We ran PBEsol on the (110) facet of TiNi3Zn2 (space group P4/mmm) (5.8 Å film) and found that its surface energy σ is 1.87 J/m^2.

When the (110) facet of RhZnSb (space group F-43m) (12.8 Å film) is calculated with LDA (remark: doubtful: it includes the strain energy of another functional's geometry), the surface energy σ is 1.16 J/m^2.

We ran r2SCAN on the (010) surface of Sc5HfZn6 (space group Cmmm) (7.0 Å film) and found that its surface energy σ is 1.45 J/m^2.

We ran PBEsol on the (010) facet of Ba2Cu2BiS5 (space group C2/m) (8.1 Å film) and found that its surface energy σ is 0.53 J/m^2.

When the (11-20) facet of Y2SSeH2 (space group P-3m1) (5.6 Å film) is calculated with SG4 (remark: doubtful: it includes the strain energy of another functional's geometry), the surface energy σ is 1.23 J/m^2.

We ran r2SCAN on the (10-10) surface of PdZn5 (space group P-62m) (16.3 Å film) and found that its surface energy σ is 0.98 J/m^2.

We ran MACE-MPA-0 (machine-learned potential) on the (100) facet of ZrAuCu (space group I4mm) (8.5 Å film) and found that its surface energy σ is 1.61 J/m^2.

When the (100) surface of BaAu2SnSb (space group I-4m2) (4.7 Å film) is calculated with r2SCAN, the surface energy σ is 0.56 J/m^2.